DFT-LDA gives ordered ZrS0.5Se1.5 (space group Cm, no. 8) (remark: doubtful) a mean electron mass of 0.48 m_e.